With PBE, we obtain for orthorhombic SnGe4Si (Imm2) (+2% biaxial strain in the (001) plane) (remark: doubtful) a total energy per atom referenced to zero strain of 6.285 meV per atom.
Calculations on monoclinic V2ZnCdO7 (C2) (+2.25% biaxial strain in the (001) plane) with LDA yield a total energy per atom referenced to zero strain of 3.243 meV per atom and an average of the two in-plane principal stresses (tension taken as positive) of 2.099 GPa.
With SevenNet-l3i5 (machine-learned potential), we obtain for rhombohedral In2CTe (R3m) (+1.5% uniaxial strain along [0001], other dimensions held) a total energy per atom referenced to zero strain of 1.231 meV per atom and a uniaxial tensile stress (negative in compression) of 0.990 GPa.
With PET-OMat-S+D3(BJ) (machine-learned potential), we obtain for In3Sb3SeTe8 (Cm) (-0.8% biaxial strain in the (001) plane) a total energy per atom referenced to zero strain of 0.633 meV per atom and an average of the two in-plane principal stresses (tension taken as positive) of -0.442 GPa.